First-principles data

RPBE gives a substitutional tantalum dopant in Co (No. 225) a solute local moment of -0.5 μB and a change in total magnetic moment due to the defect of -4.9 μB.
LDA gives antipolar orthorhombic (Pbca) HfO2 with Nb on 6.25% of the cation sites and N on 3.12% of the anion sites (stress-free, one quasi-random Hf30Nb2O62N2 cell) (remark: not checked against measurements) a ΔE relative to the polar Pca2_1 phase of -16.7 meV per formula unit.
r2SCAN+rVV10 gives a surface O atom (bonded to H and 2 Al, and to Zn of the adsorbate; donating 2 H bonds to O; level with the adsorbate-free surface's top heavy atom) beside intact adsorbed ZnMe2 on hydroxylated α-Al2O3 (0001) facet with bridge-bonded OH at a surface concentration of 15.3/nm² (0.73 nm⁻² coverage) an O–H bond length of 0.98 Å, a length of the shortest oxygen–aluminum bond of 1.85 Å, a longest O-Al bond distance of 2.00 Å, an interatomic distance of the O-Zn bond (substrate to adsorbate) of 2.17 Å and a shortest donated H···O hydrogen-bond length of 2.06 Å.
r2SCAN+rVV10//rev-vdW-DF2 predicts that SiBr* → Br* + Si* on Si-precovered Mo(110) (14.3 Si atoms/nm²) (periodic surface cell of 1.12 square nanometres) (remark: the same calculation in rev-vdW-DF2 missed its lab check on clean surfaces' barriers; the surface itself rearranges; the layer rearranges into a higher form than its reference, and a lower one may exist; a lower path, on which other bonds change too, may exist) has a reverse activation barrier from the separately adsorbed products of 1.05 eV.
r²SCAN predicts that an O atom (bonded to 3 In; to 3 In and 1 Ga without the defect; 3.97 Å from the defect) at interstitial H (charge -1; as H on metal; nearest metals In at 1.9 Å, Ga at 2.4 Å, In at 2.6 Å, Ga at 2.9 Å and In at 3.0 Å) in amorphous In-Ga-O with In:Ga = 2:1 (remark: such values missed their lab check; a learned potential made the glass; usually not the lowest form at this charge) has a nuclear quadrupole coupling constant C_Q of ¹⁷O of 1.83 MHz and a ηQ of 0.43.
LC-ωPBE-D3(BJ)/SMD//B3LYP-D4 gives the aqueous wet-etch step in which two HF together break the Mo-O bond of the MoO3 model MoO2(OH)-OMoO2OH (microsolvated by 3 additional H2O, c(preassociated etchant) = 1 mol/L, entering ligand first adds to the metal center) (remark: this method missed its lab check; includes the metal's uptake of water; the metal may hold too few waters; forms with a further bridge, which can be much lower, were left out) a free energy of the pre-reaction complex with respect to the isolated reactants at 25 °C of 25.5 kJ/mol, a relative Gibbs energy of TS1 (Mo-F formation, 25 °C, separated reactants taken as zero) of 36.9 kJ/mol, a Gibbs free energy at 25 °C of intermediate Int1 (after the metal binds a new ligand other than water, before bond cleavage) referenced to the infinitely separated reactants of -2.8 kJ/mol, a ΔG_TS2 (Mo-F bond forming + H transfer, T = 25 °C, relative to the free reactants) of 4.5 kJ/mol, a second-intermediate free energy referenced to the free reactants (bond not yet broken, entering group other than water bonded to the metal, 25 °C) of -21.4 kJ/mol and a TS3 free energy referenced to the free reactants (H transfer, 25 °C) of -11.6 kJ/mol.
rev-vdW-DF2//r2SCAN+rVV10 predicts that the reaction C4H9S* → C4H9* + S* at a full inhibitor layer of butanethiol (bound by BuSH → C4H9S* + ½ H2; 5.7 per nm²) on clean (0001) surface of ruthenium (1.57 nm² periodic slab model) (remark: r2SCAN+rVV10 missed its lab check on layers' densities and losses) has an energy barrier of 0.67 eV.
CCSD(T)//ωB97X-D3(BJ) predicts that gaseous SiI3 (name: triiodosilyl radical) has an AIE of 7.20 eV.
HSE predicts that technetium substituting for gallium in monoclinic Ga2O3 (at the Ga site with 6 O neighbors (average distance 2.00 Å), spin moment 1 μB in the +3 charge state and 2 μB in the +2 charge state, with the +3 charge state in a metastable structure) has a ΔQ in the one-dimensional configuration coordinate diagram (+3/+2) of 2.37 amu^½ Å and a largest atomic displacement between the +3 and +2 charge states of 0.13 Å.
r²SCAN predicts that an O atom (neighbours Zn at 1.95 Å (which has 4 O), Zn at 1.97 Å (4 O), Zn at 1.99 Å (2 O), Zn at 2.01 Å (3 O); 2.48 Å from the defect) at an O vacancy holding one H (charge -1; as H on metal; the missing O was bonded to 1 In and 3 Zn; nearest metals Zn at 1.6 Å, Zn at 1.8 Å, In at 2.0 Å, Zn at 2.1 Å and Zn at 3.5 Å) in amorphous 1:1:4 indium-gallium-zinc oxide (remark: not checked against measurements; a learned potential made the glass; it may ionize in a larger cell; metals trap two of the electrons, and in HSE06 such forms are almost never as stable as charge +1; without the cell's charged background, about 0.2 eV higher per unit of positive charge; with the core hole its sign may differ) has an initial-state oxygen 1s core-electron binding energy minus its mean value in the film without defects of 0.04 eV and an O 1s binding energy shift in the initial-state approximation, relative to the same atom without the defect of 0.45 eV.
rev-vdW-DF2 predicts that SiMeCl3 adsorbed on bare cubic TaN(100), distorted (coverage 0.65 per nm², reacted: split into SiCH3Cl2 (on Ta) and Cl (on Ta), 1 Si-Cl bond opened) (remark: the same calculation in r2SCAN+rVV10 missed its lab check; the thin slab distorts; the surface is metastable, as it has a lower form; other products may be lower) has a reactive adsorption energy E_ads vs. gas-phase adsorbate (more negative = stronger binding) of -3.37 eV.
r2SCAN on HSE06 geometries predicts that Al on Si's site in alpha-quartz SiO2 (P3221) (charge 0, spin 1/2, about C1 symmetry, nucleus: Si with 4 O at 1.59 to 1.67 Å, 1.67 Å from the atom with the most spin) (remark: HSE06, which gave the structure, may spread the hole too far; the isotropic part lacks core polarization) has a ²⁹Si isotropic hyperfine coupling constant of 26.6 MHz and an anisotropic part b of the silicon-29 hyperfine interaction (where A∥ = a + 2b) of -0.53 MHz.
CCSD(T)//PBE0-D3(BJ) predicts that the gas-phase reaction SiI3N(C(CH3)(NCH3))(CH3) → CH3NC(CH3)NCH2 + SiHI3 (remark: the same calculation in ωB97M-V missed its lab check on main-group barriers) has an enthalpy barrier at 298 K for one step of 239.3 kJ/mol.
HSE gives titanium substituting for hafnium in monoclinic HfO2 (μ_tot(q = 0) = 0 μB, μ_tot(q = -1) = 1 μB) (remark: the host also self-traps holes; such barriers missed their lab check, and real ones can be far lower) a classical thermal barrier for hole capture from the 1D configuration-coordinate model, starting charge state -1 of 2.25 eV and a nonradiative hole capture barrier in the Marcus approximation, charge state -1 before capture of 1.80 eV.
r²SCAN gives an In atom (bonded to 5 O; to 6 O without the defect; 2.63 Å from the defect) at an O vacancy (charge 0; the missing O was bonded to 3 In and 1 Ga; nearest metals In at 1.7 Å, Ga at 1.7 Å, In at 2.6 Å, In at 2.8 Å and In at 3.5 Å) in amorphous 3:1:1 indium-gallium-zinc oxide (remark: not checked against measurements; a learned potential made the glass; with the core hole its sign may differ) an initial-state indium 1s core-electron binding energy minus its mean value in the film without defects of 0.13 eV and an In 1s binding energy shift in the initial-state approximation, relative to the same atom without the defect of 0.25 eV.
r2SCAN+rVV10 gives a P4mm PbTiO3(001) ferroelectric capacitor with RuO2-terminated SrRuO3(001) top and bottom electrodes in short circuit (17 cation planes thick, ending in PbO, cubic perovskite SrRuO3 strained to fit the film, abrupt single-domain model, with Sr in place of all the outermost cations at its top interface, polarized away from the top interface, planes counted from the interface that the polarization points away from) (remark: not checked against measurements) a cation–anion polar displacement along the film normal in cation plane 7 of 0.23 Å, a cation–anion polar displacement along the film normal in cation plane 8 of 0.20 Å, a cation–anion polar displacement along the film normal in cation plane 9 of 0.23 Å, a cation–anion polar displacement along the film normal in cation plane 10 of 0.19 Å, a cation–anion polar displacement along the film normal in cation plane 11 of 0.23 Å and a cation–anion polar displacement along the film normal in cation plane 12 of 0.20 Å.
scalar-relativistic r2SCAN predicts that the isolated neutral I–Tl diatomic system (lowest-energy state found, classical scattering from the repulsive branch, as a function of c.m. collision energy) (remark: not checked against measurements) has a momentum transfer cross-section σmt at a collision energy of 100 eV of 6.10 Å², a momentum transfer cross-section σmt at a collision energy of 300 eV of 4.01 Å², a momentum transfer cross-section σmt at a collision energy of 1000 eV of 2.34 Å² and a momentum transfer cross-section σmt at a collision energy of 3000 eV of 1.30 Å².
PBE0-D3(BJ)//ωB97X-D3(BJ) gives the gas-phase dissociative electron attachment e⁻ + GeHEt → GeEt + H⁻ (remark: not checked against measurements) a 0 K thermochemical limit for the reaction of 2.21 eV.
r²SCAN gives an O atom (bonded to 3 Zn; 3.20 Å from the defect) at an O vacancy holding one H (charge -1; as H on metal; the missing O was bonded to 2 Ga and 2 Zn; nearest metals Ga at 1.5 Å, Ga at 1.6 Å, Zn at 1.9 Å, Zn at 2.4 Å and Zn at 2.9 Å) in amorphous Ga-Zn oxide (Ga:Zn = 1:1) (remark: such values missed their lab check; a learned potential made the glass; metals trap two of the electrons, and in HSE06 such forms are almost never as stable as charge +1) a nuclear quadrupole coupling constant C_Q of ¹⁷O of 4.24 MHz and a ηQ of 0.73.
r2SCAN + one-dimensional multiphonon theory with HSE06 coupling predicts that phosphorus substituting for oxygen in InGaZnO4 (No. 10) (cation-ordered structure, O site coordinated by 2 Ga + 2 Zn, average distance 2.03 Å, total magnetic moment 1 μB for q = 0 and 0 μB for q = -1, metastable configuration for q = -1) (remark: one charge is never the lowest (negative U); such values missed their lab check badly, and real capture can be far faster) has an electron-capture cross section of the 0 charge state at 300 K, direct multiphonon process of 2.6e-18 cm².
PBEsol ΔSCF on r2SCAN+rVV10 geometries predicts that a surface As atom (bonded to 3 Ga, and to Mo of the adsorbate; 0.3 Å below the adsorbate-free surface's top heavy atom) beside intact adsorbed MoO2Cl2 on bare, unpassivated (110) GaAs (0.74 nm⁻² coverage) (remark: its lab check passed, but had no case like this) has an arsenic 3d5/2 core-electron binding energy shift (ΔCEBE) from the same level in the substrate of 0.24 eV.
r²SCAN predicts that Al–Si co-doped polar o-phase ZrO2 (Pca2_1) with Al on 12.5% and Si on 6.25% of cation sites, compensated by vacancies on 3.12% of O sites (cell and ions relaxed to zero stress, single Zr26Al4Si2O62 SQS cell, single-domain state, 1 along the long axis, 3 along P measured from the fluorite phase) (remark: not checked against measurements; the polar phase is strongly distorted) has an elastic stiffness C11 of 209 GPa, an elastic stiffness C22 of 317 GPa, an elastic stiffness C33 of 312 GPa, an elastic stiffness C23 of 118 GPa, an elastic stiffness C13 of 67 GPa and an elastic stiffness C12 of 95 GPa.
r2SCAN+rVV10 with HSE06 band edges predicts that hydrogen in an interstitial position in zincblende GaSb (No. 216) (remark: an unsure finite-size correction; spin-orbit coupling matters here, and is left out) has a charge-state transition level (+/-) referenced to the VBM of 0.42 eV and a charge-state transition level (+/-) under the CBM of 0.46 eV.
rev-vdW-DF2//r2SCAN+rVV10 gives the removal of one surface atom as Ir(g) on bare Ir(100) following hydrogen adsorption, 10.2 × 10¹⁴ cm⁻² H added (in-plane supercell area: 1.18 nm2) (remark: not checked against measurements; an upper bound) a removal energy at the easiest site found, with any ligands taken from the surface of 8.37 eV.